Calculated properties

binary-encounter-Bethe (BEB) theory on G0W0 levels//ωB97X-D3(BJ) gives gaseous BMe2(NC4H8) (name: dimethyl(pyrrolidino)borane) (remark: not checked against measurements) a peak position of the electron-impact ionization cross section of 72 eV.

DD-RSH-CAM predicts that the B interstitial (B(i)) in beta-trisilicon tetranitride in P63/m (remark: a lower state may be missing; the guest may have taken a host atom's site; this method missed its lab check) has a trap level Et − Ev (0/+) of 4.14 eV and a trap depth Ec − Et (0/+) of 2.73 eV.

r2SCAN on HSE06 geometries gives a complex of Mn incorporated on the Ga sublattice and O incorporated on the N sublattice (Mn(Ga)–O(N)) in hexagonal gallium mononitride (charge 0, spin 5/2, about Cs symmetry, nucleus: Ga with 4 N at 1.91 to 1.97 Å, 3.19 Å from the atom with the most spin, mean of 2 alike) a ⁶⁹Ga quadrupole coupling constant of -7.87 MHz and a ∫(ρ↑ − ρ↓) dV over the atom's Voronoi cell of 0.009 electrons.

r2SCAN+rVV10 predicts that a free-standing (001) film of 10 cation layers cut from rutile (P42/mnm) TiO2 (2×2 cell, with 8 HF taken up on each face per 84 Å² cell) (remark: not checked against measurements; sensitive to the arrangement of H; the k-mesh can miss a band edge) has an EA (bulk band edge, higher-vacuum-level surface) of 5.46 eV and an EA (bulk band edge, lower-vacuum-level surface) of 5.44 eV.

PBEsol ΔSCF on r2SCAN+rVV10 geometries gives a surface Ge atom (bonded to 4 Ge, and to Al of the adsorbate; 1.8 Å below the adsorbate-free surface's top heavy atom) beside the adsorbed product of the step AlMe2(OiPr) → AlMe(OiPr)* + Me* on clean (100) surface of germanium with p(2×2) ordering of buckled dimers (θ = 0.78 nm⁻²) (remark: its lab check passed, but had no case like this; a 3p hole stands in for the 3d one; the product may have lower forms) a Ge 3d5/2 core ionization energy (relative to the vacuum level of the surface with no adsorbate, calibrated using one experimental peak) of 33.75 eV and a XPS chemical shift of Ge 3d5/2 from the substrate component of -0.07 eV.

PBEsol on r2SCAN geometries gives an extra Ni atom in densified amorphous SiO2 (charge +1, Fermi level at mid-gap, mean over cells' lowest sites) (remark: not checked against measurements; the glass is a bond-switching model) a formation energy in the Ni-rich limit (bulk Ni reference) of 2.90 eV and an E_sol (ref. free Ni atom) of -2.56 eV.

LAK on r2SCAN geometries gives sulfur-doped AlAs (F-43m) with a dopant concentration of 3.4×10²⁰ atoms/cm³ (1.56% of the arsenic replaced) (periodic charge-neutral doping, pristine r2SCAN lattice constants, SOC not included) (remark: not checked against measurements) a root-mean-square matrix element for electron scattering by dopants, multiplied by the cell volume, at wavevector transfer 1.11 Å⁻¹ and 0.00 eV from the band edge of 59 eV Å³.

optB88-vdW//rev-vdW-DF2 gives the SiH3–H bond-breaking step SiH4* → SiH3* + H* on Si-terminated NiSi2(111) with 5.2 CH2CHCH2 nm⁻² preadsorbed (surface cell area 1.15 nm²) (remark: the same calculation in rev-vdW-DF2 missed its lab check on clean surfaces' barriers; the surface itself rearranges; the layer has a lower arrangement that the search missed; the search may have missed a lower arrangement of the layer) a transition-state energy relative to the adsorbed reactant of 1.51 eV and an Ea of the reverse step, with the products adsorbed apart as the reference of 1.97 eV.